Simulation summary

LaPd3Ga2 (P6/mmm, no. 191) / DFT-r2SCAN / lanthanum 5d occupation number per atom 2.0 / E_F-referenced center of mass of the occupied La 5d partial DOS -2.87 eV / lanthanum 4f occupation number per atom 0.2 / E_F-referenced center of mass of the occupied La 4f partial DOS -2.28 eV / palladium 4d occupation number per atom 9.2 / E_F-referenced center of mass of the occupied Pd 4d partial DOS -3.67 eV
RbScGeSe3 (P21/m, no. 11) / DFT-r2SCAN / bandgap (r2SCAN, SOC not included) 1.26 eV
YMnC2 (P63/mmc, no. 194) / DFT-r2SCAN / V_zz(C) -1.34 ×10²¹ V/m² / EFG asymmetry (C) 0.00
Al2VS4 (C2/m, no. 12) / DFT-r2SCAN / electron effective mass m* 0.92 m_0